Simulation summary

| formula | space group | system | theory | remark | result |
|---|---|---|---|---|---|
| La2Rh3PdGa4 | C222 | Ge(Ga) center (site 1 of 3), sublattice concentration 1/12 | PBEsol | - | lattice constant c 10.20 Å; mean distance from the doped site to its 4 nearest neighbours 2.485 Å; change in volume per atom -0.015 % |
| USi3 (111) | Pm-3m | film thickness 11.5 Å | LDA+SOC | - | work function 4.04 eV |
| CuCl4 | C2/m | - | rev-vdW-DF2 | - | formation energy -0.42 eV per atom |
| Rh2NiAl (110) | Fm-3m | film thickness 6.2 Å | PET-OMat-S (machine-learned potential) | - | surface energy 1.92 J/m² |
| KInSbH | R3m | (11-20) surface, 11.3 Å film | LDA | - | electron affinity 2.89 eV |
| V4NiGa | Cmmm | (100) surface, 9.8 Å film | SevenNet-0 (machine-learned potential) | - | surface energy 2.26 J/m² |
| Sn2Se3 (010) | Pnma | film thickness 4.0 Å | HSE06 | - | electron affinity 3.44 eV |
| CaPd4Ge2 (001) | P42/mnm | film thickness 7.7 Å | HSE06 | - | computed band gap 0.00 eV |
| Sc7P3 | P63mc | V(P)⁰ center, 40-atom simulation cell, Sc-rich chemical potentials | OFR2 | doubtful: it includes the strain energy of another functional's geometry | formation energy 0.75 eV |
| ZrMoN2 | P31m | - | HSE06 | - | electron effective mass 0.50 electron masses |
| Ba2YS3 (010) | C2/m | film thickness 12.6 Å | HSE06 | - | density of states within about 0.2 eV of the Fermi level 0.360 states/eV per atom |
| Ni3Al | Pmmn | (100) surface, 4.0 Å film | HSE06 | doubtful: it includes the strain energy of another functional's geometry | surface energy 1.99 J/m² |
| Pt4NiGa (100) | Cmmm | film thickness 7.8 Å | PBEsol+SOC | - | magnetic moment 0.11 μB per atom |
| Hg2Zn3Te5 | Cm | - | r²SCAN | - | electron effective mass 0.06 electron masses |
| marrite (AgPbAsS3) | - | (001)-oriented surface, film thickness 10.8 Å | TM | doubtful: it includes the strain energy of another functional's geometry | surface energy 0.32 J/m² |
| AuCuF6 | P21/c | (110) surface, 8.6 Å film | vdW-DF2 | doubtful: it includes the strain energy of another functional's geometry | surface energy 0.53 J/m² |
| PtAuAg2 (11-20) | R-3m | film thickness 8.4 Å | EAM (force field) | - | surface energy 1.42 J/m² |
| SrGe2I6 | - | V(I)⁰ center (next to 3 Ge) in a sheet, 27 atoms per supercell | r²SCAN | - | net spin moment of the cell 1 μB; largest spin moment on one atom 0.134 μB |
| Fe3As (111) | Pm-3m | film thickness 6.2 Å | HSE06 | - | density of states within about 0.2 eV of the Fermi level 0.253 states/eV per atom; spin polarisation near the Fermi level -30.72 %; largest spin moment on one atom 3.168 μB |
| Sc8Ta | I4/mmm | - | r²SCAN | - | formation energy 0.09 eV per atom |
| SnGe5Se3Te3 | Cm | - | LDA | doubtful: it includes the strain energy of another functional's geometry | formation energy -0.21 eV per atom |
| CaSc4Ni5 | P4/mmm | (110) surface, 6.7 Å film | HSE06 | - | work function 3.35 eV |
| Ta2IrAl3 (10-10) | P63/mmc | film thickness 8.9 Å | HSE06 | doubtful: it includes the strain energy of another functional's geometry | surface energy 1.98 J/m² |
| Mg2Cd2S3Te | R3m | - | MACE-MPA-0 (machine-learned potential) | - | shear modulus (Hill average) 14.99 GPa; Young's modulus (Hill average) 40.54 GPa; elastic constant C11 69.53 GPa; elastic constant C12 34.26 GPa; elastic constant C13 30.95 GPa; elastic constant C33 80.25 GPa |